Simulation summary

r²SCAN predicts that AlZnAu2La in F222 has a bulk modulus of 98 GPa.